DFT results

crystal & space group & case & theory & remark & net magnetic moment [μB per atom] \\
\hline
orthorhombic C$_{6}$Cr$_{4}$NbTa & No. 47 & - & DFT-PBEsol & doubtful & 0.44 \\
CoAl (cobalt aluminide) & - & film with its surfaces parallel to the (001) planes, about 12 Å thick (on the ordered crystal's own axes), with Si for the outermost Al & DFT-r2SCAN & - & 0.36 \\
trigonal Gd$_{2}$O$_{2}$Se (gadolinium oxyselenide) & No. 164 & (10$\bar{1}$1) surface, 9.0 Å film & DFT-PBEsol & - & 2.80 \\
orthorhombic LaTbTe$_{6}$ & No. 38 & 2D sheet, 1 layer & DFT-r2SCAN & not the ground state & 0.75 \\
monoclinic FeI$_{4}$Li & No. 12 & 2D sheet, 2 layers & rev-vdW-DF2 & - & 0.73 \\
orthorhombic O$_{8}$Ti$_{2}$VW & No. 21 & - & DFT-PBEsol & - & 0.20 \\
Fe2PtNi & C2/m & (010) surface, 8.0 Å film & DFT-PBE & - & 1.71 \\
tetrataenite (FeNi) & - & (110) surface, 8.7 Å film & DFT-PBEsol & - & 1.68 \\